First-principles data

gas-phase ion-pair formation e⁻ + Si(OMe)3(dmp) → Si(OMe)2(dmp)⁺ + OCH3⁻ + e⁻, dmp: 3-dimethylaminopropyl by PBE0-D3(BJ)//ωB97X-D3(BJ) (remark: not checked against measurements) -> thermochemical threshold energy at 0 K 7.11 eV
gas-phase dissociative ionization e⁻ + Co(CO)2(NO)(NMe3) → Co(CO)2(NO) + NMe3⁺ + 2 e⁻ by PBE0-D3(BJ)//ωB97X-D3(BJ) (remark: not checked against measurements) -> thermochemical threshold energy at 0 K 8.66 eV
gas-phase dissociative electron attachment e⁻ + VHEt3 → VHEt2 + C2H5⁻ by PBE0-D3(BJ)//ωB97X-D3(BJ) (remark: not checked against measurements) -> thermochemical threshold energy at 0 K 2.11 eV
gas-phase dissociative ionization e⁻ + SbCl2(OiPr) → SbCl(OiPr)⁺ + Cl + 2 e⁻ by ωB97M-V//ωB97X-D3(BJ) (remark: not checked against measurements) -> thermochemical threshold energy at 0 K 11.01 eV
gas-phase dissociative electron attachment e⁻ + SiCl2(OtBu) → SiCl2 + OtBu⁻ by CCSD(T)//ωB97X-D3(BJ) (remark: not checked against measurements) -> thermochemical threshold energy at 0 K 1.28 eV
gas-phase dissociative ionization e⁻ + MnCp(CO)(SMe2) → MnCp(SMe2)⁺ + CO + 2 e⁻ by PBE0-D3(BJ)//ωB97X-D3(BJ) (remark: not checked against measurements) -> thermochemical threshold energy at 0 K 5.95 eV
Fe(CO)3(N2)⁺ + CO + 2e⁻ channel in electron ionization of gas-phase Fe(CO)4(N2) by B2GP-PLYP-D3(BJ)//ωB97X-D3(BJ) (remark: this method's mean absolute error is over its lab check's limit; the double hybrid and the other functionals disagree; a ground state's spin is unsure) -> thermochemical threshold energy at 0 K 10.17 eV
gas-phase ion-pair formation e⁻ + V(OH)(OEt)3 → V(OH)(OEt)2⁺ + OEt⁻ + e⁻ by r2SCAN-D4//ωB97X-D3(BJ) (remark: not checked against measurements) -> thermochemical threshold energy at 0 K 8.50 eV
gas-phase dissociative electron attachment e⁻ + MgCpCl → MgCl + Cp⁻ by B2GP-PLYP-D3(BJ)//ωB97X-D3(BJ) (remark: not checked against measurements) -> thermochemical threshold energy at 0 K 1.76 eV
the gas-phase ion-pair formation e⁻ + Rh(NMe2)3 → Rh(NMe2)2⁻ + NMe2⁺ (rearranged) + e⁻ by ωB97M-V//ωB97X-D3(BJ) (remark: not checked against measurements; far from the other functionals; a ground state's spin is unsure; spin-contaminated) -> thermochemical threshold energy at 0 K 6.97 eV
gas-phase dissociative electron attachment e⁻ + V(NtBu)F3 → VF3 + NtBu⁻ by ωB97M-V//ωB97X-D3(BJ) (remark: not checked against measurements) -> thermochemical threshold energy at 0 K 3.08 eV
gas-phase ion-pair formation e⁻ + SnMe2(CF3) → SnMe2⁺ + CF3⁻ + e⁻ by CCSD(T)//ωB97X-D3(BJ) (remark: not checked against measurements) -> thermochemical threshold energy at 0 K 7.71 eV